Crystal, Space group, Case, Functional, Formation energy [eV]
ordered Cd0.5Hg0.5Te, P3m1, "neutral Hg antisite on the Cd site (HgCd), vs. pure elements, 36 atoms/cell", DFT-PBEsol, 0.5